Q: What does hybrid DFT (HSE06) give for a vanadium substitutional on Mo (8-fold site) in Ti2Mo3 [R-3m] (1 in 21) (remark: doubtful)?
A: The net μ_spin per cell is 3.286 μ_B.

Q: What does DFT (LDA) give for ZnGa8Al2 [P4/mmm]?
A: The electronic density of states near the Fermi level (within about 0.4 eV) is 0.373 states/eV per atom.

Task: estimate the DFT-PBEsol result for a film, in (11-20) orientation, of Co2NiSi3 (about 8 Å thick ({110} on the underlying cubic axes), with Ir for the outermost Co).
Answer: WF 4.76 eV

Q: What does hybrid DFT (HSE06) give for MgCd5ZnTe7 [R3m]?
A: The lattice parameter a is 4.588 angstrom and the lattice parameter c is 78.79 angstrom.